[DFT-r2SCAN] tetragonal LaMnNiSi2 in I-4m2: Si-site Vzz = 3.07 ×10²¹ V/m², electric field gradient asymmetry η at the silicon nucleus = 0.85
[DFT-r2SCAN] La2Fe3Si5 in Ibam: La-site Vzz = -3.54 ×10²¹ V/m², electric field gradient asymmetry η at the lanthanum nucleus = 0.32, La NQCC (absolute value) = 17.7 MHz, maximum lanthanum nuclear quadrupole resonance (NQR) frequency = 3.74 MHz
[DFT-r2SCAN] trigonal LaAgZnAs2 in P3m1: La-site Vzz = 1.95 ×10²¹ V/m², electric field gradient asymmetry η at the lanthanum nucleus = 0.00, La NQCC (absolute value) = 9.71 MHz, maximum lanthanum nuclear quadrupole resonance (NQR) frequency = 2.08 MHz, Ag-site Vzz = 2.43 ×10²¹ V/m², electric field gradient asymmetry η at the silver nucleus = 0.00
[r2SCAN+rVV10] C2H9BKN in P21/c: K-site Vzz = -2.04 ×10²¹ V/m², electric field gradient asymmetry η at the potassium nucleus = 0.51, K NQCC (absolute value) = 2.97 MHz, maximum potassium nuclear quadrupole resonance (NQR) frequency = 1.55 MHz, B-site Vzz = 0.25 ×10²¹ V/m², electric field gradient asymmetry η at the boron nucleus = 0.07